Calculated properties

Formula, Symmetry, Case, Theory, Remark, Result
rhombohedral LaAlO3, "R-3c, no. 167", "substitutional Mn impurity at the Al site (Mn_Al), net spin 4 μB at charge 0 and 5 μB at charge -1", HSE06 + one-dimensional multiphonon theory, "from an extrapolated curve; depends on where the coupling is taken; such values missed their lab check badly, and real capture can be far faster", "electron-capture cross section of the 0 charge state at 300 K, direct multiphonon process 1.9e-16 cm²; electron-capture cross section of the 0 charge state at 150 K, direct multiphonon process 2.2e-16 cm²; electron-capture cross section of the 0 charge state at 450 K, direct multiphonon process 1.8e-16 cm²; Cn (300 K, direct multiphonon capture, defect charge q = 0 before capture) 3e-09 cm³/s; thermal activation energy of σn near 300 K, electron capture at q = 0 0.00 eV"
gas-phase formation of TaH3(CH3O)2 and AlH2(CH3O) from TaH2(CH3O)3 and AlH3 via ligand exchange, -, -, ωB97M-V//ωB97X-D3(BJ), -, Eckart-barrier tunneling enhancement factor at the highest saddle point at 100 °C 1; Eckart-barrier tunneling enhancement factor at the highest saddle point at 200 °C 1; Eckart-barrier tunneling enhancement factor at the highest saddle point at 300 °C 1; Eckart-barrier tunneling enhancement factor at the highest saddle point at 400 °C 1
"indium gallium oxide (amorphous, 2 In per 1 Ga)", -, "In atom (bonded to 6 O; 2.07 Å from the defect) at an O vacancy (charge +2; the missing O was bonded to 2 In and 1 Ga; nearest metals In at 2.0 Å, In at 2.1 Å, Ga at 2.4 Å, In at 2.9 Å and Ga at 3.4 Å)", r2SCAN, "such values missed their lab check, which had only other elements; a learned potential made the glass; includes a lasting rearrangement of the glass", ¹¹⁵In quadrupolar coupling constant C_Q 175 MHz; EFG asymmetry parameter η 0.76
"gallium zinc oxide (amorphous, 2 Ga per 1 Zn)", -, "Zn atom (neighbours O at 1.99, 2.02 and 2.04 Å; H at 1.71 Å; nearest metal Zn at 2.90 Å; 1.71 Å from the defect) at an O vacancy with one H 3.0 Å away (charge 0; as H on metal; the missing O was bonded to 2 Ga and 2 Zn; the metals nearest to the vacant site are Ga at 1.9 Å, Zn at 2.1 Å, Ga at 2.1 Å, Zn at 3.2 Å and Ga at 3.2 Å)", HSE06 on r2SCAN geometries, not checked against measurements; a learned potential made the glass; the isotropic part lacks core polarization; this form is never the stable one in HSE06, ⁶⁷Zn isotropic hf coupling 47.1 MHz; principal value of A(⁶⁷Zn) with the smallest magnitude 44.3 MHz; ⁶⁷Zn hyperfine tensor eigenvalue of second-largest magnitude 45.2 MHz; largest-magnitude ⁶⁷Zn A-tensor principal component 51.8 MHz
a free-standing (-111) film of 6 cation layers cut from monoclinic (P21/c) HfO2, -, "with 2 H2O taken up on each face, doped with 2 Al for Hf and 1 O vacancy per 44 Å² cell, dopants in the outermost cation layer", r2SCAN on r2SCAN+rVV10 geometries, not checked against measurements; includes a lasting rearrangement of the host; sensitive to the arrangement of H, doping-induced change in the vacuum level difference (dopant-side surface minus opposite surface) -0.82 eV
pristine Rh(111) slab, -, "band of the antisymmetric C-H stretch of CH3 bonded to Al and Rh (2 modes per cell) at the reacting site after the step AlMe3 → AlMe2* + Me*, 1.0 nm² cell", r2SCAN+rVV10, not checked against measurements; the product may have lower forms, out-of-plane IR intensity per cell 1.6 km/mol
"ZnO:Li,Y (4.17 and 4.17 cat%, respectively), layered hexagonal structure with the layers fixed flat", -, "stress-free, one quasi-random Zn44Li2Y2O48 cell", r2SCAN, not checked against measurements, energy above the wurtzite phase 96.7 meV per formula unit
transition state for the gas-phase ligand-exchange reaction TaH(CH3)2Cl2 + SiH4 → TaH2(CH3)Cl2 + SiH3CH3, -, singlet path, ωB97X-D3(BJ), -, absolute value of the imaginary frequency 313 cm-1; internuclear distance R(Ta–Si) of the additional bond between the two reactant fragments 2.64 Å; bond order (Mayer) of the additional Ta···Si bonding interaction between the reactants 0.49; internuclear distance R(Ta–H) of the additional bond between the two reactant fragments 2.41 Å; bond order (Mayer) of the additional Ta···H bonding interaction between the reactants 0.14; Σq_Hirshfeld (atoms of reactant 1) -0.06 e
α-SiO2 (cristobalite) (101) functionalized with 4.9 NH2 groups per nm², -, "etch step (*O)SiF3 + HCl(g) → *OH + SiClF3(g) (HCl breaking the last Si-O back bond; once the site has reacted with 2 HF), 1.63 nm² cell", r2SCAN+rVV10, "not checked against measurements; the surface is metastable, as it has a lower form", "energy of the separated products relative to the separated reactants 0.71 eV; ΔE_rxn (separated reactants → separated products, best site found) 0.49 eV; ΔE_rxn from isolated reactants to adsorbed products (before desorption) 0.23 eV"
wurtzite GaN, "P63mc, no. 186", "Be–vacancy defect pair (Be_Ga–V_Ga), charge -1, spin 3/2, about C1 symmetry, nucleus: Ga with 4 N at 1.93 to 1.95 Å, 3.93 Å from the atom with the most spin", r2SCAN on HSE06 geometries, -, local spin population from Voronoi analysis -0.004 electrons
Sn(NH2OH)2(H2O)2²⁺ (aq), -, "distorted seesaw, singlet, ligand bound by 2 O on N, protonated at amine N ×2; ligand, in any protonation state: hydroxylamine", B3LYP-D4/C-PCM with no outer waters, -, O–H bond length for the most positively charged H 0.972 Å; zero-point energy correction 358.3 kJ mol⁻¹; coordination number of Sn 4
interstitial H in non-crystalline In-Sn oxide of metal ratio In:Sn = 9:1, -, -, DD-PBE0, "a learned potential made the glass; not checked against measurements; some of its traps are shallow in r2SCAN, and may ionise in a larger cell", standard deviation across sites of the energy of a hydroxyl next to two trapped electrons relative to the hydride in charge state -1 0.69 eV
added hydrogen atom in amorphous Ta4N, -, "in one cell, at the highest saddle of the easiest endless path, with nearby atoms Ta 1.79, Ta 1.92, Ta 1.98, N 2.04 Å away", r2SCAN, a learned potential made the glass, "imaginary wavenumber of H with the host held fixed, lowest of its three modes 567 cm-1; median of the three hydrogen vibration frequencies in the frozen-host approximation 1182 cm-1; H vibrational frequency (frozen host, highest of three modes) 2004 cm-1"
"gallium zinc oxide (amorphous, 5 Ga per 1 Zn)", -, "O atom (bonded to 2 Ga and 1 Zn; 2.67 Å from the defect) at interstitial H (charge -1; as H on metal; nearest metals Zn at 1.7 Å, Ga at 1.7 Å, Zn at 2.8 Å, Ga at 3.1 Å and Ga at 3.1 Å)", r2SCAN, "not checked against measurements; a learned potential made the glass; usually not the lowest form at this charge; without the cell's charged background, about 0.2 eV higher per unit of positive charge; with the core hole its sign may differ", initial-state O 1s core-level shift (CLS) from the mean O binding energy in the defect-free film -0.52 eV; initial-state O 1s core-level binding energy shift relative to the same atom in the defect-free structure -0.09 eV
Ti, P63/mmc, Os on Ti's site, r2SCAN, -, atomic magnetic moment of osmium 0 μ_B; defect relaxation volume -5.3 Å3; shortest osmium-titanium distance 2.59 Å
Hf1 N1, "Fm-3m, no. 225", "freestanding 1.12-nm-thick (110)-oriented thin film, 7 atomic layers", r2SCAN, "magnetic here, unlike the bulk, perhaps spuriously", relaxed interlayer distance between layers 1 and 2 from the top 1.452 Å; relaxed interlayer distance between layers 2 and 3 from the top 1.656 Å; relaxed interlayer distance between layers 3 and 4 from the top 1.603 Å